one-shot HSE06 on r²SCAN+rVV10 orbitals and geometries run on unsupported 5-cation-layer Hf0.5Zr0.5O2 (101) slab cleaved from the tetragonal P42/nmc phase, indexed with a = 3.6 Å, b = 3.6 Å, c = 5.2 Å, alternating Hf/Zr planes, -3% in-plane biaxial strain, unpassivated (remark: this method missed its lab check; the k-mesh can miss a band edge) finished: ionisation energy (from the bulk band edge, polarization's positive face) = 8.14 eV, ionisation energy (from the bulk band edge, polarization's negative face) = 8.70 eV
a collision-limit estimate on ωB97M(2)//PBE0-D3(BJ) with Lindemann falloff run on gas-phase reaction Ni(tmeda)Cl2 → Ni(tmeda)Cl + Cl, tmeda: tetramethylethylenediamine (remark: not checked against measurements; far from the other functionals) finished: log10 of an upper bound on the rate constant in s⁻¹ (300 °C, in 100 Pa of N2) = -11.4
DD-PBE0 run on nitrogen incorporated in place of oxygen in an amorphous oxide of In, Ga and Zn in the atomic ratio 10:1:1, O site originally coordinated by four In atoms at 2.11, 2.18, 2.20 and 2.44 Å (remark: a learned potential made the glass; not checked against measurements, and a related check on crystals missed; a single hole may be bound too weakly; one site in one model) finished: effective correlation energy U = -0.55 eV
ωB97M-V//ωB97X-D3(BJ) run on gaseous AuCl, name: gold monochloride finished: change in the cation's energy on relaxing from the neutral's geometry = 0.00 eV, change in the anion's energy on relaxing from the neutral's geometry = -0.13 eV